Calculated properties

| Formula | Symmetry | Method | Result |
|---|---|---|---|
| Ca₃Se₂S | Immm, No. 71 | r2SCAN+rVV10 | root mean square displacement (RMSD) of Ca along the crystallographic a axis at 298 K 0.092 Å; u_rms(Ca) along b at 298 K 0.093 Å; u_rms,∥c(Ca, 298 K) 0.092 Å; root mean square displacement (RMSD) of Se along the crystallographic a axis at 298 K 0.088 Å; u_rms(Se) along b at 298 K 0.086 Å; u_rms,∥c(Se, 298 K) 0.087 Å |
| Mg₄ZnO₅ | C2/m, No. 12 | DFT (r2SCAN) | root mean square displacement (RMSD) of O along the crystallographic a axis at 298 K 0.065 Å; u_rms(O) along b at 298 K 0.065 Å; u_rms,∥c(O, 298 K) 0.065 Å |
| Hg₃AsSe₄I | P6₃mc, No. 186 | r2SCAN+rVV10 | u_rms,∥c(Hg, 298 K) 0.230 Å; rms displacement of Hg perpendicular to c at 298 K 0.146 Å; u_rms,∥c(As, 298 K) 0.142 Å; rms displacement of As perpendicular to c at 298 K 0.125 Å; u_rms,∥c(Se, 298 K) 0.155 Å; rms displacement of Se perpendicular to c at 298 K 0.127 Å |
| La₃SbN₂ | Pmmn, No. 59 | DFT (r2SCAN) | root mean square displacement (RMSD) of La along the crystallographic a axis at 298 K 0.094 Å; u_rms(La) along b at 298 K 0.097 Å; u_rms,∥c(La, 298 K) 0.097 Å; root mean square displacement (RMSD) of Sb along the crystallographic a axis at 298 K 0.092 Å; u_rms(Sb) along b at 298 K 0.108 Å; u_rms,∥c(Sb, 298 K) 0.107 Å |
| layered perovskite LiLaTiO₄ | - | DFT (r2SCAN) | u_rms,∥c(Li, 298 K) 0.141 Å; rms displacement of Li perpendicular to c at 298 K 0.102 Å; u_rms,∥c(La, 298 K) 0.070 Å; rms displacement of La perpendicular to c at 298 K 0.070 Å; u_rms,∥c(Ti, 298 K) 0.075 Å; rms displacement of Ti perpendicular to c at 298 K 0.059 Å |
| Li2(OH)I | Pnma | DFT (r2SCAN) | root mean square displacement (RMSD) of H along the crystallographic a axis at 298 K 0.258 Å; u_rms(H) along b at 298 K 0.240 Å; u_rms,∥c(H, 298 K) 0.181 Å; root mean square displacement (RMSD) of I along the crystallographic a axis at 298 K 0.181 Å; u_rms(I) along b at 298 K 0.189 Å; u_rms,∥c(I, 298 K) 0.164 Å |
| PbICl | Pnma, No. 62 | r2SCAN+rVV10 | root mean square displacement (RMSD) of Pb along the crystallographic a axis at 298 K 0.184 Å; u_rms(Pb) along b at 298 K 0.176 Å; u_rms,∥c(Pb, 298 K) 0.199 Å; root mean square displacement (RMSD) of I along the crystallographic a axis at 298 K 0.131 Å; u_rms(I) along b at 298 K 0.128 Å; u_rms,∥c(I, 298 K) 0.123 Å |
| Ba₃Ga₂N₄ | Pnna, No. 52 | DFT (r2SCAN) | root mean square displacement (RMSD) of N along the crystallographic a axis at 298 K 0.110 Å; u_rms(N) along b at 298 K 0.088 Å; u_rms,∥c(N, 298 K) 0.108 Å |